formula, space group, functional, remark, result
Cu7In, Fm-3m, DFT-r2SCAN, -, ratio of the second-largest to the largest principal plasma energy 1; solar absorptance of a flat surface 20 %; visible light transmittance of a film 10 nm thick 45 %; quasi-static Q_LSPR (−ε1/ε2) at 633 nm 2.23; R at 633 nm 81 %; reflectance contrast between polarisations at 633 nm 0 points
Nb2WMo, Fm-3m, DFT-r2SCAN, -, ratio of the second-largest to the largest principal plasma energy 1; solar absorptance of a flat surface 32 %; visible light transmittance of a film 200 nm thick 0.00 %; quasi-static Q_LSPR (−ε1/ε2) at 555 nm 0.00; R at 555 nm 53 %; reflectance contrast between polarisations at 555 nm 0 points
BaCo₄La₈, #87, DFT-r2SCAN, -, ratio of the second-largest to the largest principal plasma energy 0.67; solar absorptance of a flat surface 39 %; visible light transmittance of a film 10 nm thick 24 %; quasi-static Q_LSPR (−ε1/ε2) at 633 nm 0.24; R at 633 nm 59 %; reflectance contrast between polarisations at 633 nm 7 points
Er2Mo2C3, C2/m, DFT-r2SCAN, -, ratio of the second-largest to the largest principal plasma energy 0.85; solar absorptance of a flat surface 48 %; visible light transmittance of a film 200 nm thick 0.00 %; quasi-static Q_LSPR (−ε1/ε2) at 555 nm 0.00; R at 555 nm 45 %; reflectance contrast between polarisations at 555 nm 11 points
YPd5Al2, I4/mmm, DFT-r2SCAN, -, ratio of the second-largest to the largest principal plasma energy 1; solar absorptance of a flat surface 46 %; visible light transmittance of a film 10 nm thick 26 %; quasi-static Q_LSPR (−ε1/ε2) at 633 nm 0.00; R at 633 nm 47 %; reflectance contrast between polarisations at 633 nm 3 points
CMoNb, #43, r²SCAN+rVV10, -, ratio of the second-largest to the largest principal plasma energy 0.89; solar absorptance of a flat surface 41 %; visible light transmittance of a film 10 nm thick 19 %; quasi-static Q_LSPR (−ε1/ε2) at 633 nm 0.00; R at 633 nm 54 %; reflectance contrast between polarisations at 633 nm 3 points
Hf₃Si, #86, DFT-r2SCAN, -, ratio of the second-largest to the largest principal plasma energy 0.55; solar absorptance of a flat surface 45 %; visible light transmittance of a film 10 nm thick 26 %; quasi-static Q_LSPR (−ε1/ε2) at 633 nm 0.00; R at 633 nm 54 %; reflectance contrast between polarisations at 633 nm 1 points
Pd₇Se₄, #18, DFT-r2SCAN, -, ratio of the second-largest to the largest principal plasma energy 0.81; solar absorptance of a flat surface 42 %; visible light transmittance of a film 10 nm thick 31 %; quasi-static Q_LSPR (−ε1/ε2) at 633 nm 0.27; R at 633 nm 56 %; reflectance contrast between polarisations at 633 nm 6 points
YS, Pm-3m, DFT-r2SCAN, -, ratio of the second-largest to the largest principal plasma energy 1; solar absorptance of a flat surface 59 %; visible light transmittance of a film 10 nm thick 71 %; quasi-static Q_LSPR (−ε1/ε2) at 633 nm 0.00; R at 633 nm 25 %; reflectance contrast between polarisations at 633 nm 0 points
BiMg₃Pd₄, #229, DFT-r2SCAN, -, ratio of the second-largest to the largest principal plasma energy 1; solar absorptance of a flat surface 27 %; visible light transmittance of a film 10 nm thick 48 %; quasi-static Q_LSPR (−ε1/ε2) at 633 nm 1.59; R at 633 nm 75 %; reflectance contrast between polarisations at 633 nm 0 points
BaGe₃Pt, #107, DFT-r2SCAN, -, ratio of the second-largest to the largest principal plasma energy 1; solar absorptance of a flat surface 43 %; visible light transmittance of a film 10 nm thick 26 %; quasi-static Q_LSPR (−ε1/ε2) at 633 nm 0.00; R at 633 nm 50 %; reflectance contrast between polarisations at 633 nm 3 points
Ni₅Sc, #191, DFT-r2SCAN, -, ratio of the second-largest to the largest principal plasma energy 0.86; solar absorptance of a flat surface 34 %; visible light transmittance of a film 10 nm thick 21 %; quasi-static Q_LSPR (−ε1/ε2) at 633 nm 0.26; R at 633 nm 62 %; reflectance contrast between polarisations at 633 nm 6 points
Ni₂RhTa, #38, DFT-r2SCAN, -, ratio of the second-largest to the largest principal plasma energy 0.95; solar absorptance of a flat surface 40 %; visible light transmittance of a film 10 nm thick 11 %; quasi-static Q_LSPR (−ε1/ε2) at 633 nm 0.00; R at 633 nm 60 %; reflectance contrast between polarisations at 633 nm 3 points
Y3Pd2Si3, Cmcm, DFT-r2SCAN, -, ratio of the second-largest to the largest principal plasma energy 0.94; solar absorptance of a flat surface 51 %; visible light transmittance of a film 10 nm thick 31 %; quasi-static Q_LSPR (−ε1/ε2) at 633 nm 0.00; R at 633 nm 47 %; reflectance contrast between polarisations at 633 nm 4 points
Si₃Y, #139, r²SCAN+rVV10, -, ratio of the second-largest to the largest principal plasma energy 1; solar absorptance of a flat surface 34 %; visible light transmittance of a film 10 nm thick 14 %; quasi-static Q_LSPR (−ε1/ε2) at 633 nm 0.10; R at 633 nm 63 %; reflectance contrast between polarisations at 633 nm 8 points
Hf₅Sn₂, #63, DFT-r2SCAN, -, ratio of the second-largest to the largest principal plasma energy 0.94; solar absorptance of a flat surface 46 %; visible light transmittance of a film 10 nm thick 25 %; quasi-static Q_LSPR (−ε1/ε2) at 633 nm 0.00; R at 633 nm 52 %; reflectance contrast between polarisations at 633 nm 13 points
Nd₆Zn₅, #139, DFT-r2SCAN, -, ratio of the second-largest to the largest principal plasma energy 1; solar absorptance of a flat surface 41 %; visible light transmittance of a film 10 nm thick 23 %; quasi-static Q_LSPR (−ε1/ε2) at 633 nm 0.12; R at 633 nm 57 %; reflectance contrast between polarisations at 633 nm 1 points
MgZrBi, P4/nmm, DFT-r2SCAN, -, ratio of the second-largest to the largest principal plasma energy 1; solar absorptance of a flat surface 55 %; visible light transmittance of a film 200 nm thick 0.00 %; quasi-static Q_LSPR (−ε1/ε2) at 555 nm 0.00; R at 555 nm 48 %; reflectance contrast between polarisations at 555 nm 6 points
CSnV₂ MAX phase, #194, DFT-r2SCAN, -, ratio of the second-largest to the largest principal plasma energy 1; solar absorptance of a flat surface 43 %; visible light transmittance of a film 200 nm thick 0.00 %; quasi-static Q_LSPR (−ε1/ε2) at 555 nm 0.00; R at 555 nm 44 %; reflectance contrast between polarisations at 555 nm 5 points
Hf9Re4As, P63/mmc, DFT-r2SCAN, -, ratio of the second-largest to the largest principal plasma energy 1; solar absorptance of a flat surface 47 %; visible light transmittance of a film 200 nm thick 0.00 %; quasi-static Q_LSPR (−ε1/ε2) at 555 nm 0.00; R at 555 nm 51 %; reflectance contrast between polarisations at 555 nm 2 points
Cu₃In, #194, DFT-r2SCAN, -, ratio of the second-largest to the largest principal plasma energy 0.93; solar absorptance of a flat surface 21 %; visible light transmittance of a film 10 nm thick 59 %; quasi-static Q_LSPR (−ε1/ε2) at 633 nm 4.09; R at 633 nm 88 %; reflectance contrast between polarisations at 633 nm 1 points
C₄Ta₃Tm, #65, DFT-r2SCAN, -, ratio of the second-largest to the largest principal plasma energy 0.98; solar absorptance of a flat surface 45 %; visible light transmittance of a film 200 nm thick 0.00 %; quasi-static Q_LSPR (−ε1/ε2) at 555 nm 0.00; R at 555 nm 30 %; reflectance contrast between polarisations at 555 nm 4 points
Au₈Sn₃Sr₃, #58, DFT-r2SCAN, -, ratio of the second-largest to the largest principal plasma energy 0.66; solar absorptance of a flat surface 38 %; visible light transmittance of a film 10 nm thick 26 %; quasi-static Q_LSPR (−ε1/ε2) at 633 nm 0.34; R at 633 nm 61 %; reflectance contrast between polarisations at 633 nm 8 points
Cu₈Mn, #139, DFT-r2SCAN, -, ratio of the second-largest to the largest principal plasma energy 0.86; solar absorptance of a flat surface 25 %; visible light transmittance of a film 10 nm thick 30 %; quasi-static Q_LSPR (−ε1/ε2) at 250 nm 0.081; R at 250 nm 39 %; reflectance contrast between polarisations at 250 nm 1 points
AlCo₃Si₅, #44, DFT-r2SCAN, -, ratio of the second-largest to the largest principal plasma energy 0.94; solar absorptance of a flat surface 39 %; visible light transmittance of a film 10 nm thick 54 %; quasi-static Q_LSPR (−ε1/ε2) at 633 nm 0.46; R at 633 nm 48 %; reflectance contrast between polarisations at 633 nm 1 points
SbSeY₂, #166, DFT-r2SCAN, -, ratio of the second-largest to the largest principal plasma energy 0.94; solar absorptance of a flat surface 58 %; visible light transmittance of a film 10 nm thick 54 %; quasi-static Q_LSPR (−ε1/ε2) at 633 nm 0.00; R at 633 nm 24 %; reflectance contrast between polarisations at 633 nm 1 points
β-MgPd₃, -, DFT-r2SCAN, -, ratio of the second-largest to the largest principal plasma energy 1; solar absorptance of a flat surface 32 %; visible light transmittance of a film 10 nm thick 26 %; quasi-static Q_LSPR (−ε1/ε2) at 633 nm 0.30; R at 633 nm 57 %; reflectance contrast between polarisations at 633 nm 0 points
Pt₃Si₅Sr₂, #72, DFT-r2SCAN, -, ratio of the second-largest to the largest principal plasma energy 0.90; solar absorptance of a flat surface 43 %; visible light transmittance of a film 10 nm thick 35 %; quasi-static Q_LSPR (−ε1/ε2) at 633 nm 0.11; R at 633 nm 50 %; reflectance contrast between polarisations at 633 nm 6 points
Ge₃W₅, #140, DFT-r2SCAN, -, ratio of the second-largest to the largest principal plasma energy 0.99; solar absorptance of a flat surface 39 %; visible light transmittance of a film 200 nm thick 0.00 %; quasi-static Q_LSPR (−ε1/ε2) at 555 nm 0.00; R at 555 nm 51 %; reflectance contrast between polarisations at 555 nm 5 points
CGaHf₂, #194, DFT-r2SCAN, -, ratio of the second-largest to the largest principal plasma energy 1; solar absorptance of a flat surface 48 %; visible light transmittance of a film 200 nm thick 0.00 %; quasi-static Q_LSPR (−ε1/ε2) at 555 nm 0.00; R at 555 nm 48 %; reflectance contrast between polarisations at 555 nm 2 points
Al₂Hf₆Pt, #189, DFT-r2SCAN, -, ratio of the second-largest to the largest principal plasma energy 0.30; solar absorptance of a flat surface 45 %; visible light transmittance of a film 10 nm thick 22 %; quasi-static Q_LSPR (−ε1/ε2) at 633 nm 0.00; R at 633 nm 49 %; reflectance contrast between polarisations at 633 nm 10 points
Sr5Si2Bi, I4/mcm, r²SCAN+rVV10, "only rough, in a semimetal", ratio of the second-largest to the largest principal plasma energy 1